Task: estimate the HSE06 result for VCo [Pm-3m].
Answer: volume 12.3 Å^3/atom

Q: What does PBEsol give for V_O^0 (site 1 of 2) in monoclinic Ac2CoCuO6 [C2/m, monoclinic] (40 atoms/cell)?
A: The density of states N(E) averaged over approximately EF ± 0.4 eV is 0.547 states/eV per atom, the spin polarization around the Fermi energy is -55.88 % and the maximum spin magnetic moment on a single atom is 1.431 μ_B.

Task: estimate the HSE06 result for rhombohedral CrAlF6 [R-3, rhombohedral].
Answer: maximum spin magnetic moment on a single atom 2.580 μ_B

Q: What does PBEsol give for trigonal Ta5Mo [P-3m1, trigonal]?
A: The softest optical mode frequency at q = 0 (negative if unstable) is 107.4 1/cm.

Q: What does LDA give for monoclinic Pd3AsSe (001) [C2/m, monoclinic] (12.8 Å thick)?
A: The density of states N(E) averaged over approximately EF ± 0.2 eV is 0.616 states/eV per atom.

Q: What does r2SCAN give for orthorhombic CrGe2 (001) [Pnma, orthorhombic] (12.3 Å thick) (remark: doubtful)?
A: The maximum spin magnetic moment on a single atom is 3.408 μ_B.

Q: What does r2SCAN give for Pt2AgCuAl4 [Pmm2]?
A: The lattice parameter a is 3.864 angstrom, the lattice parameter b is 3.868 angstrom, the unit-cell edge length c is 7.902 angstrom, the theoretical density is 9.415 g/cm3, the ⟨dNN⟩ is 2.561 angstrom and the mean nearest-neighbour (NN) distance of platinum for a coordination number of 12 is 2.739 angstrom.

Task: estimate the PET-MAD-S 1.6 (machine-learned potential) result for the (001) surface of SrAg2GeS4 [I222] (7.6 Å film).
Answer: surface energy σ 0.35 J/m2